r2SCAN+rVV10 predicts that a selenium vacancy with an added oxygen atom near the interface of amorphous Al$_2$O$_3$ on monolayer WSe$_2$ (1.6 Å inside the WSe$_2$ monolayer, measured from interface 1) (remark: one site in one model; one charge is only metastable; includes a wider rearrangement of the stack; an unsure charge correction; the same calculation in HSE06 missed its lab check) has a CTL (-2/-3) referenced to the VBM of single-layer WSe$_2$ of 1.75 eV.
r2SCAN+rVV10 predicts that a selenium vacancy with an added fluorine atom near the interface of amorphous HfO$_2$ on monolayer WSe$_2$ (1.6 Å inside the WSe$_2$ monolayer, measured from interface 1) (remark: one site in one model; one charge is only metastable; includes a wider rearrangement of the stack; its depth differs with its charge; the same calculation in HSE06 missed its lab check) has a CTL (-2/-3) referenced to the VBM of single-layer WSe$_2$ of 1.54 eV.
HSE06+D3(BJ) gives H_i near the h-BN/1L-WSe$_2$ interface (0.5 Å into monolayer WSe$_2$ from interface 2, bonded to 1 N in charge state +1 and to 1 B in charge state -1) (remark: one site in one model; a metastable level; includes a wider rearrangement of the stack; not converged with the cell's size; this method missed its lab check) a CTL (+1/0) referenced to the VBM of single-layer WSe$_2$ of 1.58 eV, a thermodynamic (+1/0) charge-state transition level below the CB minimum of single-layer WSe$_2$ of 0.17 eV, a transition level above valence band of h-BN (+1/0) of 3.08 eV, a transition level below conduction band of h-BN (+1/0) of 2.44 eV, a CTL (0/-1) referenced to the VBM of single-layer WSe$_2$ of 0.98 eV and a thermodynamic (0/-1) charge-state transition level below the CB minimum of single-layer WSe$_2$ of 0.77 eV.